According to PET-OMat-S (machine-learned potential), In₄AlGaN₆ (space group #6) (under uniaxial strain of +2% in the [100] direction) (remark: without LO-TO splitting) has a highest zone-center phonon of 644 cm⁻¹. According to MACE-MPA-0+D3(BJ) (machine-learned potential), ScSeF (space group #12) (biaxially strained by +1.5% in the (001) plane) (remark: without LO-TO splitting) has a highest zone-center phonon of 345 cm⁻¹.